Computed values

According to r2SCAN, monoclinic Ag3Pd3IrO8 in C2/m has an intraband plasma frequency of 0.80 eV, a root-mean-square Fermi velocity of 1.25 ×10⁵ m/s, a product of resistivity and mean free path of 102 ×10⁻¹⁶ Ω m², a smallest principal plasma frequency of 0.64 eV, a highest plasma frequency ω_p in any direction of 0.99 eV and a resistivity × MFP along the best axis of 68.7 ×10⁻¹⁶ Ω m². At the r2SCAN level, monoclinic Ho2Al3Si2 in C2/m shows an intraband plasma frequency of 4.34 eV, a root-mean-square Fermi velocity of 7.15 ×10⁵ m/s, a product of resistivity and mean free path of 19.7 ×10⁻¹⁶ Ω m², a smallest principal plasma frequency of 3.92 eV, a highest plasma frequency ω_p in any direction of 4.66 eV and a resistivity × MFP along the best axis of 17.8 ×10⁻¹⁶ Ω m². According to r2SCAN, tetragonal Pt8In2Sb in P4/mmm has an intraband plasma frequency of 3.21 eV, a root-mean-square Fermi velocity of 3.70 ×10⁵ m/s, a product of resistivity and mean free path of 21.6 ×10⁻¹⁶ Ω m², a smallest principal plasma frequency of 3.03 eV, a highest plasma frequency ω_p in any direction of 3.30 eV and a resistivity × MFP along the best axis of 20.4 ×10⁻¹⁶ Ω m². At the r2SCAN+U level, trigonal La3NiAl2O9 in P-3m1 shows an intraband plasma frequency of 1.12 eV, a root-mean-square Fermi velocity of 2.28 ×10⁵ m/s, a product of resistivity and mean free path of 92.0 ×10⁻¹⁶ Ω m², a smallest principal plasma frequency of 0.41 eV, a highest plasma frequency ω_p in any direction of 1.34 eV and a resistivity × MFP along the best axis of 64.8 ×10⁻¹⁶ Ω m². According to r2SCAN, rhombohedral SrPd6Ga12 in R-3m has an intraband plasma frequency of 2.52 eV, a root-mean-square Fermi velocity of 4.54 ×10⁵ m/s, a product of resistivity and mean free path of 38.0 ×10⁻¹⁶ Ω m², a smallest principal plasma frequency of 2.49 eV, a highest plasma frequency ω_p in any direction of 2.57 eV and a resistivity × MFP along the best axis of 34.4 ×10⁻¹⁶ Ω m². At the r2SCAN level, monoclinic CoSn4Bi in C2/c shows an intraband plasma frequency of 3.61 eV, a root-mean-square Fermi velocity of 4.89 ×10⁵ m/s, a product of resistivity and mean free path of 20.4 ×10⁻¹⁶ Ω m², a smallest principal plasma frequency of 2.75 eV, a highest plasma frequency ω_p in any direction of 4.28 eV and a resistivity × MFP along the best axis of 15.3 ×10⁻¹⁶ Ω m². According to r2SCAN, LaAu2Al3 in P6/mmm has an intraband plasma frequency of 5.50 eV, a root-mean-square Fermi velocity of 9.07 ×10⁵ m/s, a product of resistivity and mean free path of 15.2 ×10⁻¹⁶ Ω m², a smallest principal plasma frequency of 5.20 eV, a highest plasma frequency ω_p in any direction of 5.64 eV and a resistivity × MFP along the best axis of 14.0 ×10⁻¹⁶ Ω m². According to r2SCAN, Sr12Au5In in Immm has an intraband plasma frequency of 1.50 eV, a root-mean-square Fermi velocity of 2.12 ×10⁵ m/s, a product of resistivity and mean free path of 52.0 ×10⁻¹⁶ Ω m², a smallest principal plasma frequency of 1.28 eV, a highest plasma frequency ω_p in any direction of 1.71 eV and a resistivity × MFP along the best axis of 44.3 ×10⁻¹⁶ Ω m². At the r2SCAN level, tetragonal Ca2Ni4SnGe3 in P-4m2 shows an intraband plasma frequency of 4.68 eV, a root-mean-square Fermi velocity of 5.38 ×10⁵ m/s, a product of resistivity and mean free path of 12.4 ×10⁻¹⁶ Ω m², a smallest principal plasma frequency of 3.30 eV, a highest plasma frequency ω_p in any direction of 5.23 eV and a resistivity × MFP along the best axis of 9.59 ×10⁻¹⁶ Ω m². According to r2SCAN, tetragonal Zr4CoAg in P4/mmm has an intraband plasma frequency of 3.18 eV, a root-mean-square Fermi velocity of 3.93 ×10⁵ m/s, a product of resistivity and mean free path of 21.0 ×10⁻¹⁶ Ω m², a smallest principal plasma frequency of 1.90 eV, a highest plasma frequency ω_p in any direction of 3.65 eV and a resistivity × MFP along the best axis of 15.7 ×10⁻¹⁶ Ω m². At the r2SCAN level, Mg2Pd5Bi in I4/mmm shows an intraband plasma frequency of 4.67 eV, a root-mean-square Fermi velocity of 6.30 ×10⁵ m/s, a product of resistivity and mean free path of 15.0 ×10⁻¹⁶ Ω m², a smallest principal plasma frequency of 4.62 eV, a highest plasma frequency ω_p in any direction of 4.77 eV and a resistivity × MFP along the best axis of 14.2 ×10⁻¹⁶ Ω m². At the r2SCAN level, orthorhombic YRh in Cmcm shows an intraband plasma frequency of 2.18 eV, a root-mean-square Fermi velocity of 4.69 ×10⁵ m/s, a product of resistivity and mean free path of 52.1 ×10⁻¹⁶ Ω m², a smallest principal plasma frequency of 1.74 eV, a highest plasma frequency ω_p in any direction of 2.66 eV and a resistivity × MFP along the best axis of 35.4 ×10⁻¹⁶ Ω m². According to r2SCAN, orthorhombic HfPS in Immm has an intraband plasma frequency of 1.86 eV, a root-mean-square Fermi velocity of 4.05 ×10⁵ m/s, a product of resistivity and mean free path of 63.0 ×10⁻¹⁶ Ω m², a smallest principal plasma frequency of 0.82 eV, a highest plasma frequency ω_p in any direction of 2.95 eV and a resistivity × MFP along the best axis of 26.7 ×10⁻¹⁶ Ω m². According to r2SCAN+rVV10, AgBiTe2 in R-3m has an intraband plasma frequency of 0.39 eV, a root-mean-square Fermi velocity of 2.86 ×10⁵ m/s, a smallest principal plasma frequency of 0.38 eV, a highest plasma frequency ω_p in any direction of 0.41 eV and a resistivity × MFP along the best axis of 913 ×10⁻¹⁶ Ω m². According to r2SCAN, monoclinic La8CoRuPd2 in P2/m has an intraband plasma frequency of 2.23 eV, a root-mean-square Fermi velocity of 2.45 ×10⁵ m/s, a product of resistivity and mean free path of 26.4 ×10⁻¹⁶ Ω m², a smallest principal plasma frequency of 2.05 eV, a highest plasma frequency ω_p in any direction of 2.44 eV and a resistivity × MFP along the best axis of 23.4 ×10⁻¹⁶ Ω m². At the r2SCAN level, rhombohedral NiPd3Se6 in R3 shows an intraband plasma frequency of 2.57 eV, a root-mean-square Fermi velocity of 3.29 ×10⁵ m/s, a product of resistivity and mean free path of 26.2 ×10⁻¹⁶ Ω m², a smallest principal plasma frequency of 2.52 eV, a highest plasma frequency ω_p in any direction of 2.59 eV and a resistivity × MFP along the best axis of 25.3 ×10⁻¹⁶ Ω m². According to r2SCAN, monoclinic Ag2Pd3O8 in C2/m has an intraband plasma frequency of 0.94 eV, a root-mean-square Fermi velocity of 1.08 ×10⁵ m/s, a product of resistivity and mean free path of 65.0 ×10⁻¹⁶ Ω m², a smallest principal plasma frequency of 0.61 eV, a highest plasma frequency ω_p in any direction of 1.29 eV and a resistivity × MFP along the best axis of 38.4 ×10⁻¹⁶ Ω m². At the r2SCAN level, hexagonal NbPdCu in P-6m2 shows an intraband plasma frequency of 5.89 eV, a root-mean-square Fermi velocity of 4.99 ×10⁵ m/s, a product of resistivity and mean free path of 7.65 ×10⁻¹⁶ Ω m², a smallest principal plasma frequency of 5.68 eV, a highest plasma frequency ω_p in any direction of 6.29 eV and a resistivity × MFP along the best axis of 6.67 ×10⁻¹⁶ Ω m². According to r2SCAN, clathrate-I Sr4Si23 has an intraband plasma frequency of 1.96 eV, a root-mean-square Fermi velocity of 2.56 ×10⁵ m/s and a product of resistivity and mean free path of 35.5 ×10⁻¹⁶ Ω m². At the r2SCAN level, Ca3In4Al2 in C2/m shows an intraband plasma frequency of 3.16 eV, a root-mean-square Fermi velocity of 4.90 ×10⁵ m/s, a product of resistivity and mean free path of 26.8 ×10⁻¹⁶ Ω m², a smallest principal plasma frequency of 2.64 eV, a highest plasma frequency ω_p in any direction of 3.75 eV and a resistivity × MFP along the best axis of 20.5 ×10⁻¹⁶ Ω m². At the r2SCAN level, hexagonal Y3IrPtAgIn3 in P-6 shows an intraband plasma frequency of 3.72 eV, a root-mean-square Fermi velocity of 4.27 ×10⁵ m/s, a product of resistivity and mean free path of 18.1 ×10⁻¹⁶ Ω m², a smallest principal plasma frequency of 2.80 eV, a highest plasma frequency ω_p in any direction of 5.09 eV and a resistivity × MFP along the best axis of 10.9 ×10⁻¹⁶ Ω m². At the r2SCAN level, monoclinic Hf2TiS4 in C2/m shows an intraband plasma frequency of 2.06 eV, a root-mean-square Fermi velocity of 2.98 ×10⁵ m/s, a product of resistivity and mean free path of 40.2 ×10⁻¹⁶ Ω m², a smallest principal plasma frequency of 1.64 eV, a highest plasma frequency ω_p in any direction of 2.57 eV and a resistivity × MFP along the best axis of 28.3 ×10⁻¹⁶ Ω m². At the r2SCAN level, TaNbIr2 in P4/mmm shows an intraband plasma frequency of 7.19 eV, a root-mean-square Fermi velocity of 6.60 ×10⁵ m/s, a product of resistivity and mean free path of 6.63 ×10⁻¹⁶ Ω m², a smallest principal plasma frequency of 6.34 eV, a highest plasma frequency ω_p in any direction of 7.57 eV and a resistivity × MFP along the best axis of 5.92 ×10⁻¹⁶ Ω m². At the r2SCAN level, orthorhombic MgNiAl4 in Cmcm shows an intraband plasma frequency of 5.93 eV, a root-mean-square Fermi velocity of 8.59 ×10⁵ m/s, a product of resistivity and mean free path of 12.9 ×10⁻¹⁶ Ω m², a smallest principal plasma frequency of 4.30 eV, a highest plasma frequency ω_p in any direction of 7.09 eV and a resistivity × MFP along the best axis of 9.34 ×10⁻¹⁶ Ω m². According to r2SCAN, orthorhombic Mg2CrRh3 in Cmmm has an intraband plasma frequency of 3.78 eV, a root-mean-square Fermi velocity of 4.72 ×10⁵ m/s, a product of resistivity and mean free path of 17.1 ×10⁻¹⁶ Ω m², a smallest principal plasma frequency of 3.59 eV, a highest plasma frequency ω_p in any direction of 3.90 eV and a resistivity × MFP along the best axis of 16.0 ×10⁻¹⁶ Ω m². At the r2SCAN+rVV10 level, rhombohedral Bi3S4 in R-3m shows an intraband plasma frequency of 2.95 eV, a root-mean-square Fermi velocity of 5.15 ×10⁵ m/s, a product of resistivity and mean free path of 31.9 ×10⁻¹⁶ Ω m², a smallest principal plasma frequency of 0.99 eV, a highest plasma frequency ω_p in any direction of 3.54 eV and a resistivity × MFP along the best axis of 22.6 ×10⁻¹⁶ Ω m². According to r2SCAN, orthorhombic SrRuGa4 in Pmma has an intraband plasma frequency of 3.87 eV, a root-mean-square Fermi velocity of 4.94 ×10⁵ m/s, a product of resistivity and mean free path of 17.7 ×10⁻¹⁶ Ω m², a smallest principal plasma frequency of 2.40 eV, a highest plasma frequency ω_p in any direction of 5.16 eV and a resistivity × MFP along the best axis of 10.6 ×10⁻¹⁶ Ω m². According to r2SCAN, MoAlB4 in Immm has an intraband plasma frequency of 5.31 eV, a root-mean-square Fermi velocity of 5.88 ×10⁵ m/s, a product of resistivity and mean free path of 11.4 ×10⁻¹⁶ Ω m², a smallest principal plasma frequency of 4.41 eV, a highest plasma frequency ω_p in any direction of 6.15 eV and a resistivity × MFP along the best axis of 8.96 ×10⁻¹⁶ Ω m². At the r2SCAN level, tetragonal Sr2AuZn4Ga3 in P-4m2 shows an intraband plasma frequency of 5.18 eV, a root-mean-square Fermi velocity of 6.77 ×10⁵ m/s, a product of resistivity and mean free path of 14.0 ×10⁻¹⁶ Ω m², a smallest principal plasma frequency of 4.16 eV, a highest plasma frequency ω_p in any direction of 5.62 eV and a resistivity × MFP along the best axis of 11.8 ×10⁻¹⁶ Ω m². According to r2SCAN, Zr4RhAl in I422 has an intraband plasma frequency of 2.89 eV, a root-mean-square Fermi velocity of 2.86 ×10⁵ m/s, a product of resistivity and mean free path of 18.0 ×10⁻¹⁶ Ω m², a smallest principal plasma frequency of 2.11 eV, a highest plasma frequency ω_p in any direction of 4.03 eV and a resistivity × MFP along the best axis of 10.2 ×10⁻¹⁶ Ω m². According to r2SCAN, orthorhombic Y3Pt2Ge3 in Cmcm has an intraband plasma frequency of 2.85 eV, a root-mean-square Fermi velocity of 5.27 ×10⁵ m/s, a product of resistivity and mean free path of 33.4 ×10⁻¹⁶ Ω m², a smallest principal plasma frequency of 2.14 eV, a highest plasma frequency ω_p in any direction of 3.46 eV and a resistivity × MFP along the best axis of 24.3 ×10⁻¹⁶ Ω m². At the r2SCAN level, tetragonal Ti3Ru2 in P4/mmm shows an intraband plasma frequency of 3.46 eV, a root-mean-square Fermi velocity of 3.25 ×10⁵ m/s, a product of resistivity and mean free path of 16.4 ×10⁻¹⁶ Ω m², a smallest principal plasma frequency of 2.63 eV, a highest plasma frequency ω_p in any direction of 3.80 eV and a resistivity × MFP along the best axis of 13.6 ×10⁻¹⁶ Ω m².